Calculated properties

* LiHoSe2 [R-3m], carriers: electrons: PBEsol, with HSE06's band energies electron mobility μe along the most favorable axis, from full electron–phonon matrix elements 83 cm²/Vs, electron mobility perpendicular to the c axis in a tetragonal, trigonal or hexagonal crystal 83 cm²/Vs, mobility of electrons parallel to the crystallographic c axis 66 cm²/Vs, electron weighted mobility μw (mobility × DOS mass^(3/2)) 84 cm²/Vs, electron momentum relaxation time 18 fs, thermopower magnitude at an electron density of 10¹⁸ cm⁻³ from the same model 460 μV K⁻¹
* (107) tetragonal Zn₅Pd₆ surface [No. 139]: DFT-r2SCAN vacuum work function 4.45 eV
* tetragonal WAu₄O₅ [No. 79]: r²SCAN+U shear modulus 30 GPa, Young's modulus 84 GPa
* langbeinite-type Mo₃Ni₂Cs₂O₁₂, temperature: 300, mass of: Cs, mass: 23.0: Boltzmann equation in r²SCAN+U, with Cs's mass set to 23 r2SCAN+U BTE mode-averaged phonon linewidth normalized by frequency at 300 K with mass substitution on one element 5.00 %, fraction of κL due to wave-like tunneling at 300 K from the r2SCAN+U Boltzmann transport equation with one element's atomic mass altered 57.16 %, relative contribution of four-phonon processes to the scattering of heat-carrying modes at 300 K, from the r²SCAN+U Boltzmann transport equation with the atomic mass of one element modified 24.7 %, κ-weighted median phonon MFP at 300 K with mass substitution on one element (Boltzmann transport, r2SCAN with Hubbard U) 26.0 nm
* zinc-blende magnesium sulfide, temperature: 300: DFT-HSE06 HSE06 BTE lattice thermal conductivity κL in the best-conducting direction at 300 K 42.28 W/(m·K), directionally averaged lattice thermal conductivity κL of the isotopically pure crystal at 300 K from the HSE06 phonon BTE 44.84 W/(m·K), 4-phonon scattering normalised by total scattering for heat-transporting modes at 300 K (phonon Boltzmann equation, HSE06 hybrid DFT) 11.9 %, Λ at κ_cum/κL = 0.5 (HSE06 phonon BTE, 300 K) 65.4 nm, lattice thermal conductivity κa at 300 K (Boltzmann transport, HSE06 hybrid functional) 42.28 W/(m·K), b-axis lattice thermal conductivity at 300 K (HSE06, phonon BTE) 42.28 W/(m·K)
* rhombohedral ReSnO₃ [No. 148]: r²SCAN+rVV10 magnetization M 0.00 μB/atom
* trigonal Ta₂Al₂Mg₂O₉ [No. 165], temperature: 300: DFT-r2SCAN c-axis κ_lat at 300 K from first-principles Boltzmann transport (r²SCAN) 8.20 W/(m·K)
* tetragonal Ga₃Li₃Ge [No. 115]: DFT-r2SCAN cell volume per atom 16.1 Å^3/atom
* tetragonal Nb₈Zr [No. 139]: DFT-r2SCAN cell volume per atom 18.6 Å^3/atom
* tetragonal SnInAu₂Li₄ [No. 122]: DFT-r2SCAN shear modulus 25 GPa, Young's modulus 67 GPa
* Ga2SnTe [I-42d]: r²SCAN+rVV10 cell volume per atom 29.5 Å^3/atom
* AlN [F-43m], temperature: 300: DFT-HSE06 lattice thermal cond. κ_latt ∥ c (T = 300 K, HSE06, Boltzmann eq.) 313.65 W/(m·K); vs measured: AlN (P63mc): thermal conductivity = 170 W/(m K) (packaging material)
* trigonal RuTiYO₆ [No. 149]: derived from displacements and Berry phases for the dielectric response (r²SCAN) wavenumber of the lowest infrared-active vibration 80 cm-1
* rhombohedral Zr₂CO [No. 166], spin-orbit: if heavy: isotropic Eliashberg theory in r²SCAN superconducting transition temperature from isotropic Eliashberg theory 1.6 K
* orthorhombic BiRbF₄ [No. 62]: DFT-HSE06 computed direct band gap 6.38 eV
* triclinic V₁₃TiLa₁₂O₄₂ [No. 1]: DFT-r2SCAN shear modulus 91 GPa, Young's modulus 234 GPa